According to r²SCAN+rVV10, Li and P co-doped wurtzite AlN (4.17% and 4.17% of cation sites, respectively) (zero external stress, random alloy modelled by one Al$_{44}$Li$_{2}$P$_{2}$N$_{48}$ SQS) (remark: not checked against measurements) has a unit-cell parameter a of 3.098 Å and a c-axis lattice constant of 4.965 Å.
At the LDA level, rutile TiO2 with 2 La for Ti and 2 interstitial Li in 8 formula units (lowest arrangement found, stress-free, space group Ima2, the ideal rutile cell's axes a ≤ b) (remark: not checked against measurements) shows a cell parameter a of 4.808 Å, a unit-cell dimension b of 4.808 Å, a c lattice parameter of 3.292 Å, a formula unit volume V$_{fu}$ of 37.68 Å3 and a greatest deviation of any interaxial angle from 90° of 8.0 deg.